Simulation summary

With MS-PBEl, we obtain for Fe5Ga intermetallic (Cmmm) (remark: doubtful: it includes the strain energy of another functional's geometry) a formation energy per atom of -0.10 eV/atom. Calculations on Ca3MgPSbI2 (Pm) with r2SCAN yield a formation energy per atom of -1.44 eV/atom. Calculations on Ga3AlN2As2 (Cm) with PBEsol yield a formation energy per atom of -0.28 eV/atom. Calculations on Ba2SrIn intermetallic (P4/mmm) with r²SCAN+SOC yield a formation energy per atom of -0.30 eV/atom. With PBEsol, we obtain for the tantalum osmium phosphide TaOsP (P-62m) a formation energy per atom of -0.58 eV/atom. Calculations on the yttrium titanium carbide YTiC (P4/nmm) with r2SCAN yield a formation energy per atom of -0.38 eV/atom. With LDA, we obtain for ordered Mg0.8Zn0.2O (Immm) a formation energy per atom of -2.87 eV/atom. With TM, we obtain for the scandium tungsten oxide ScWO4 (Cmmm) a formation energy per atom of -2.63 eV/atom. With MACE-MPA-0 (machine-learned potential), we obtain for barium calcium tantalate (P-3m1) a formation energy per atom of -3.20 eV/atom. Calculations on TiSn intermetallic (P6/mmm) with PET-OMat-S (machine-learned potential) yield a formation energy per atom of -0.25 eV/atom. Calculations on In4S4TeSe (Imm2) with LDA yield a formation energy per atom of -0.51 eV/atom. Calculations on RbLiS (P4/nmm) with r2SCAN yield a formation energy per atom of -1.41 eV/atom. Calculations on Ba3SiSe5 (I4/mcm) with HSE06 (remark: doubtful: it includes the strain energy of another functional's geometry) yield a formation energy per atom of -1.75 eV/atom. Calculations on the lutetium niobium nitride Lu3NbN4 (Cmmm) with SevenNet-0 (machine-learned potential) yield a formation energy per atom of -1.70 eV/atom. Calculations on K2AuCoO4 (Pm) with LDA (remark: doubtful: it includes the strain energy of another functional's geometry) yield a formation energy per atom of -1.28 eV/atom. Calculations on the rubidium lithium magnesium oxide RbLiMgO2 (C2/m) with PBEsol yield a formation energy per atom of -1.95 eV/atom. With HSE06, we obtain for LaYRu4 intermetallic (F-43m) (remark: doubtful: it includes the strain energy of another functional's geometry) a formation energy per atom of -0.17 eV/atom. With HSE06, we obtain for the thallium cadmium chloride Tl3Cd2Cl7 (I4/mmm) a formation energy per atom of -1.15 eV/atom. Calculations on MgYPdAu intermetallic (F-43m) with SevenNet-l3i5 (machine-learned potential) yield a formation energy per atom of -0.79 eV/atom. With OFR2, we obtain for CdZnHg2STe3 (Amm2) a formation energy per atom of -0.35 eV/atom. Calculations on KAlSeTe (I212121) with SOGGA (remark: doubtful: it includes the strain energy of another functional's geometry) yield a formation energy per atom of -0.81 eV/atom. With AM05, we obtain for SrCuPb intermetallic (I41md) a formation energy per atom of -0.22 eV/atom. Calculations on the barium strontium indium oxide Ba2SrIn2O6 (C2/m) with PBEsol yield a formation energy per atom of -2.04 eV/atom. Calculations on Sc3WO (Pm-3m) with r2SCAN yield a formation energy per atom of -1.12 eV/atom. With RPA@r²SCAN, we obtain for the strontium gold indium germanide SrAuIn2Ge (I4mm) a formation energy per atom of -0.48 eV/atom. With r²SCAN+D3(BJ), we obtain for GeGaAsS (P3m1) a formation energy per atom of -0.41 eV/atom. Calculations on TiPt3S3Se5 (Pm) with r²SCAN+D3(BJ) yield a formation energy per atom of -0.67 eV/atom. With HSE06, we obtain for the tantalum tungsten tin sulfide Ta2WSnS8 (P3m1) (remark: doubtful: it includes the strain energy of another functional's geometry) a formation energy per atom of -0.77 eV/atom. With r2SCAN, we obtain for Ba2CaB2Te2Se4 (P-1) a formation energy per atom of -1.22 eV/atom. With SCAN+rVV10, we obtain for In5P2As2Sb (R3m) a formation energy per atom of -0.24 eV/atom. Calculations on LiZrIrSn intermetallic (F-43m) with PET-MAD-S 1.6 (machine-learned potential) yield a formation energy per atom of -0.73 eV/atom. Calculations on ordered ScTe1.75Se0.25 (Cm) with r2SCAN yield a formation energy per atom of -1.17 eV/atom.